{"formula": "La4Si4I3", "sg": "C2/m", "case": "r2SCAN structure, axes b < c < a", "xc": "r²SCAN + spin-orbit coupling + Boltzmann transport with a constant mean free path", "remark": "not checked against measurements; without dispersion, so weakly bound layers or chains may lie too far apart", "Δρ⊥/ρ0 (orbital, averaged over three axes, Bλ = 100 T·nm) [%]": 3.7, "Δρ⊥/ρ0 (orbital, averaged over three axes, Bλ = 1000 T·nm) [%]": 98, "orbital Δρ∥/ρ0 averaged over three axes at Bℓ = 100 T·nm [%]": 2.6, "orbital Δρ∥/ρ0 averaged over three axes at Bℓ = 1000 T·nm [%]": 40}
{"formula": "gaseous Hf(NMe2)3(OiPr)", "case": "name: tris(dimethylamido)(isopropoxo)hafnium", "xc": "ωB97X-D3(BJ)", "centre-to-ligand Hf–N distance [angstrom]": 2.045, "Hf–O distance [angstrom]": 1.952, "smallest nitrogen–hafnium–nitrogen angle [degrees]": 107, "∠(N–Hf–N)_max [degrees]": 109, "N-Hf-O bond angle (min.) [degrees]": 110, "∠(N–Hf–O)_max [degrees]": 112}